According to TASK on r2SCAN geometries, In2O3 (Ia-3) with P on 3.12% of the In sites (9.5×10²⁰ cm⁻³) (periodic array of neutral dopants, site beside 6 O, at the undoped r2SCAN lattice, site symmetry 2, no spin-orbit coupling) (remark: not checked against measurements) has a shift of the valence band maximum on doping, referenced to the host atomic cores of -0.085 eV, a fraction of spectral weight preserved at the valence band edge of 73 %, a VBM weight on P of 0.0 %, a host-core-aligned shift of the conduction band minimum (CBM) with doping of -0.229 eV, a CBM spectral weight of 91 % and a P contribution to the conduction band minimum of 0.8 %.